Computed values

[rev-vdW-DF2//r2SCAN+rVV10] clean tungsten (110) surface, reaction Hf(OiPr)4 → Hf(OiPr)3* + OiPr* (Hf(OiPr)4 = tetraisopropoxohafnium) at a full inhibitor layer of (dimethylamino)trimethylsilane (bound by SiMe3(NMe2) → SiC5H14N* + ½ H2; 2.0 per nm²), simulation cell cross-section 1.48 nm² (remark: not checked against measurements; a product has no bond to the surface, and might desorb; the inhibitors move aside, over an unknown barrier): reaction energy from the separated reactants to the adsorbed products = 1.26 eV
[r2SCAN+rVV10//PBE0-D3(BJ)] gas-phase reaction SiH3N(C(CH3)(NCH3))(CH3) → HMe-amd + SiH2, HMe-amd: N,N'-dimethylacetamidine (remark: the same calculation in ωB97M-V missed its lab check on main-group barriers; the saddle lies below the separated products): ΔH‡_298 (single step) = 124.7 kJ/mol
[DD-PBE0 on HSE06 geometries] monoclinic Ga2O3, Vac(Ga)–H(i) complex, net charge -1, electron spin 1/2, host Ga site with 4 bonds to O averaging 1.84 Å, symmetry close to Cs: net spin magnetization summed over all Ga sites = -0.02 electrons, net spin magnetization summed over all H sites = 0.00 electrons, net spin magnetization summed over all O sites = 1.02 electrons
[HSE06-D3(BJ)//r2SCAN+rVV10] amorphous SiO2 with 4.1 OH/nm², reaction O-H* + SiHCl3 → O-SiCl3* + H2, simulation cell cross-section 1.45 nm² (remark: not checked against measurements; one patch of a glass that a learned potential made; the slab has a lower form): reaction energy from the separated reactants to the adsorbed products = -1.14 eV, ΔEr for non-interacting reactants going to non-interacting products = -1.07 eV, reaction energy for desorption of the gaseous product = 0.07 eV
[detailed balance with unit sticking on r2SCAN+rVV10//rev-vdW-DF2] AlH3/NiAl(110) with mixed Al/Ni termination (remark: the same calculation in rev-vdW-DF2 missed its lab check on binding energies): log10 of the thermal desorption rate constant k_des in s⁻¹ at 200 °C = -9.5, log10 of the thermal desorption rate constant k_des in s⁻¹ at 300 °C = -5.0, log10 of the thermal desorption rate constant k_des in s⁻¹ at 400 °C = -1.9
[rev-vdW-DF2] one Li atom on free-standing monolayer 1H-NbS2 with two S vacancies, one in each face and as close as they can be (remark: not checked against measurements): energy barrier for passing through the monolayer from the landing site = 2.80 eV
[HSE06] greenockite (CdS), B(Cd) center (remark: this method missed its lab check): highest stable defect charge state = 1 e, lowest value of q among the stable charge states = 0.00 e
[CCSD(T)//ωB97X-D3(BJ)] gas-phase dissociative electron attachment e⁻ + GaMe2(NSi2H6) → GaMe2⁻ + NSi2H6 (remark: not checked against measurements): 0 K thermochemical threshold energy = 3.42 eV